Calculated properties

According to SevenNet-l3i5+D3(BJ) (machine-learned potential), trigonal TiAsPO6F2 (P3m1) (remark: doubtful: the cell and its end members may not have kept one structure) has a formation energy referenced to the P-3m1 phases of TiP2O6F2 and TiAs2O6F2 of 7.618 meV per atom.